Computed values

We ran r2SCAN+rVV10 on SnSO4 [P21/m] and found that its density ρ is 4.09 g cm⁻³ and its energy of cohesion is 4.49 eV per atom. In experiments on SnSO4 (Pnma), the density is 4.15 g/cm³.